DFT-LDA predicts that a neutral Br vacancy (site 1 of 2) in PbBr2 (space group #186) (24-atom supercell) (remark: doubtful: the moment doesn't fit the electron count, so bands are partly filled on this k-mesh) has a total spin moment per cell of 0.783 Bohr magnetons and a maximum site-projected spin moment of 0.224 Bohr magnetons.

DFT-LDA predicts that a N dopant on an O site (site 3 of 3) in Ta2O5 (space group #65) (x_N = 20%) (remark: doubtful) has a total spin moment per cell of 0.143 Bohr magnetons and a maximum site-projected spin moment of 0.038 Bohr magnetons.

GGA-PBEsol predicts that N substituting for O (3-fold site) in monoclinic HfO2 (space group P21/c) (12.5% N) has a total spin moment per cell of 1 Bohr magnetons.

PBEsol+U gives Bi substituting for Ti in PbLa2TiO6 (space group R-3) (1 in 4) (remark: doubtful) a total spin moment per cell of 0.328 Bohr magnetons and a maximum site-projected spin moment of 0.047 Bohr magnetons.

r2SCAN meta-GGA predicts that a C dopant on a N site (4-fold site) in TiGeN2O (space group #8) (x_C = 8.33%) has a total spin moment per cell of 1 Bohr magnetons and a maximum site-projected spin moment of 0.345 Bohr magnetons.

GGA-PBEsol gives a neutral H interstitial in Ga4As3P (space group #215) (32-atom supercell) (remark: doubtful: the moment doesn't fit the electron count, so bands are partly filled on this k-mesh) a total spin moment per cell of 0.636 Bohr magnetons and a maximum site-projected spin moment of 0.099 Bohr magnetons.

HSE06 hybrid DFT gives a Sb dopant on a Se site (site 1 of 3) in SnSSe (space group #8) (1-in-9 replacement) a total spin moment per cell of 1 Bohr magnetons and a maximum site-projected spin moment of 0.246 Bohr magnetons.

DFT-LDA predicts that a P dopant on a Se site (site 1 of 4) in Mo3SSe4Te (space group #8) (1-in-12 replacement) (remark: doubtful) has a total spin moment per cell of 0.317 Bohr magnetons and a maximum site-projected spin moment of 0.057 Bohr magnetons.